DFT results

Q: What does harmonic transition-state theory on r2SCAN+rVV10//rev-vdW-DF2 give for HF* → F* + H* bond scission on Si-terminated TaSi2 (10-12) pre-covered with 19.6 F nm⁻² (1.53 nm² of surface per periodic cell) (remark: the same calculation in rev-vdW-DF2 missed its lab check on clean surfaces' barriers; the surface itself rearranges; the layer rearranges into a lower form than its reference; the layer has a lower arrangement that the search missed; counts from the reactant's rearranged layer; the top may be too high, as its layer is in a higher form than the reactant's; may include a further rebuilding of the surface; a lower path, on which other bonds change too, may exist)?
A: The log10 k_fwd (s⁻¹) at 200 °C is -12.4, the log10 k_fwd (s⁻¹) at 300 °C is -8.0 and the log10 k_fwd (s⁻¹) at 400 °C is -4.9.

Task: estimate the DFT-r2SCAN result for the Sr_Hf-Si_Hf complex in hafnium(IV) oxide [Pca2_1, orthorhombic] (charge -2, C1 symmetry, local vibrational mode: the 3rd highest of 3, mainly a stretch of O-Si) (remark: may lie within the host's longitudinal optical band).
Answer: fractional contribution to the kinetic energy of the mode from one oxygen atom located 1.68 Å from the defect silicon 0.53, fraction of the mode's kinetic energy localized on the defect's Si atom 0.23, fractional contribution to the kinetic energy of the mode from one oxygen atom located 1.66 Å from the defect silicon 0.06 and fractional contribution to the kinetic energy of the mode from one oxygen atom located 1.72 Å from the defect silicon 0.02